With r²SCAN+rVV10, we obtain for CrAlSe3 (P21/m) a formation energy of -0.88 eV atom⁻¹. Calculations on Ta3TiRu4Ni4Pt4 (Immm) with MACE-MPA-0 (machine-learned potential) yield a formation energy of -0.51 eV atom⁻¹. Calculations on Zn₂CdS₂Te (Imm2) with DFT (PBEsol) yield a formation energy of -0.60 eV atom⁻¹. With DFT (PBEsol), we obtain for Ag₂CuAu₉ (Cmmm) a formation energy of -0.02 eV atom⁻¹. Calculations on IrTiSc (P-62m) with DFT-LDA (remark: doubtful: it includes the strain energy of another functional's geometry) yield a formation energy of -0.71 eV atom⁻¹. Calculations on Sr₃GeO (Pnma) with MACE-MPA-0 (machine-learned potential) yield a formation energy of -1.48 eV atom⁻¹. With OFR2, we obtain for AuPtFe₂ (P4/mmm) (remark: doubtful: it includes the strain energy of another functional's geometry) a formation energy of -0.03 eV atom⁻¹. With MACE-MPA-0 (machine-learned potential), we obtain for SrAuP (I-4m2) a formation energy of -0.80 eV atom⁻¹.